Simulation summary

formula  symmetry  functional  remark  result
B2 Co3 Ni1  Fmm2  r2SCAN  -  largest atomic magnetic moment 1.50 Bohr magnetons; saturation magnetization 0.00 T; Fermi-level spin polarization magnitude 0.0 %; ferromagnetic stabilization energy relative to the lowest competing magnetic order -29 meV per magnetic atom
O7 P2 V1  Cm  PBE  -  largest atomic magnetic moment 0.71 Bohr magnetons; saturation magnetization 0.00 T; ferromagnetic stabilization energy relative to the lowest competing magnetic order -13 meV per magnetic atom
Cu1 O5 Pt1 Sr2  Cmmm  r2SCAN  the magnetic order is undecided  largest atomic magnetic moment 0.12 Bohr magnetons; saturation magnetization 0.04 T; Fermi-level spin polarization magnitude 47 %; ferromagnetic stabilization energy relative to the lowest competing magnetic order 2 meV per magnetic atom
Eu2InN  R-3m  r2SCAN  -  largest atomic magnetic moment 6.57 Bohr magnetons; saturation magnetization 1.72 T; Fermi-level spin polarization magnitude 80 %; ferromagnetic stabilization energy relative to the lowest competing magnetic order 8 meV per magnetic atom
Cd1 Fe2 N4 Si1  Pmn2_1  r2SCAN  -  largest atomic magnetic moment 3.44 Bohr magnetons; saturation magnetization 0.00 T; ferromagnetic stabilization energy relative to the lowest competing magnetic order -464 meV per magnetic atom
Co1 K1 O6 Si1 V1  C2  r2SCAN+U  the magnetic order is undecided  largest atomic magnetic moment 2.64 Bohr magnetons; saturation magnetization 0.28 T; ferromagnetic stabilization energy relative to the lowest competing magnetic order 0.0 meV per magnetic atom
Fe6Co6Ni4H5  R3m  r2SCAN  -  largest atomic magnetic moment 2.69 Bohr magnetons; saturation magnetization 1.80 T; Fermi-level spin polarization magnitude 59 %; ferromagnetic stabilization energy relative to the lowest competing magnetic order 41 meV per magnetic atom
F12 Mg3 Ni2  R3  r2SCAN+U  the magnetic order is undecided  largest atomic magnetic moment 1.73 Bohr magnetons; saturation magnetization 0.13 T; ferromagnetic stabilization energy relative to the lowest competing magnetic order 0.0 meV per magnetic atom
F6 Mn2 V1  P4_2/mnm  r2SCAN+U  -  largest atomic magnetic moment 4.26 Bohr magnetons; saturation magnetization 0.00 T; ferromagnetic stabilization energy relative to the lowest competing magnetic order -12 meV per magnetic atom
Cr5 F6 O6  C2/m  r2SCAN+U  -  largest atomic magnetic moment 2.20 Bohr magnetons; saturation magnetization 0.80 T; Fermi-level spin polarization magnitude 100 %; ferromagnetic stabilization energy relative to the lowest competing magnetic order 48 meV per magnetic atom
Al2 Co3 Cu1 Mn2  Pn-3m  r2SCAN  -  largest atomic magnetic moment 3.29 Bohr magnetons; saturation magnetization 1.21 T; Fermi-level spin polarization magnitude 63 %; ferromagnetic stabilization energy relative to the lowest competing magnetic order 79 meV per magnetic atom
CdI2-type VCl2  P-3m1  r2SCAN  -  largest atomic magnetic moment 2.44 Bohr magnetons; saturation magnetization 0.00 T; ferromagnetic stabilization energy relative to the lowest competing magnetic order -48 meV per magnetic atom
Ag1 F3 Mn1  Pnma  r2SCAN  -  largest atomic magnetic moment 4.22 Bohr magnetons; saturation magnetization 0.00 T; ferromagnetic stabilization energy relative to the lowest competing magnetic order -38 meV per magnetic atom
Ag2CoBr4  I-42m  r2SCAN+U+rVV10  -  largest atomic magnetic moment 2.60 Bohr magnetons; saturation magnetization 0.00 T; ferromagnetic stabilization energy relative to the lowest competing magnetic order -1 meV per magnetic atom
Cl6 Fe2 Ti1  C2/m  r2SCAN+U+rVV10  the magnetic order is undecided  largest atomic magnetic moment 3.59 Bohr magnetons; saturation magnetization 0.00 T
orthorhombic Cu2MnGeSe4  -  r2SCAN  -  largest atomic magnetic moment 4.26 Bohr magnetons; saturation magnetization 0.00 T
Cl7 Gd2 Rb1  Cmmm  r2SCAN  -  largest atomic magnetic moment 6.95 Bohr magnetons; saturation magnetization 0.00 T; ferromagnetic stabilization energy relative to the lowest competing magnetic order -1 meV per magnetic atom
MnV2O6  I4122  PBE  -  largest atomic magnetic moment 3.61 Bohr magnetons; saturation magnetization 0.00 T; ferromagnetic stabilization energy relative to the lowest competing magnetic order -8.8 meV per magnetic atom
Ga2 Mn2 S5  P-3m1  r2SCAN  -  largest atomic magnetic moment 4.27 Bohr magnetons; saturation magnetization 0.00 T; ferromagnetic stabilization energy relative to the lowest competing magnetic order -57 meV per magnetic atom
Cs2 K1 O14 Si4 U2  Cmmm  r2SCAN  the magnetic order is undecided  largest atomic magnetic moment 1.25 Bohr magnetons; saturation magnetization 0.09 T; Fermi-level spin polarization magnitude 100 %
Cr1 K1 O4 Rb2  P-1  r2SCAN+U  the magnetic order is undecided  largest atomic magnetic moment 0.77 Bohr magnetons; saturation magnetization 0.08 T; ferromagnetic stabilization energy relative to the lowest competing magnetic order 0.0 meV per magnetic atom
Ba2 Br2 Ni5 O10  P-1  r2SCAN+rVV10  the magnetic order is undecided  largest atomic magnetic moment 0.81 Bohr magnetons; saturation magnetization 0.00 T; ferromagnetic stabilization energy relative to the lowest competing magnetic order 0.0 meV per magnetic atom
Ag1 F6 Ni1 Rb2  I4/mmm  r2SCAN+U  the magnetic order is undecided  largest atomic magnetic moment 1.62 Bohr magnetons; saturation magnetization 0.08 T; ferromagnetic stabilization energy relative to the lowest competing magnetic order 6 meV per magnetic atom
B4 Cr3 Mn1 Si2  Pmm2  PBE  -  largest atomic magnetic moment 0.69 Bohr magnetons; saturation magnetization 0.08 T; Fermi-level spin polarization magnitude 32 %; ferromagnetic stabilization energy relative to the lowest competing magnetic order 0.0 meV per magnetic atom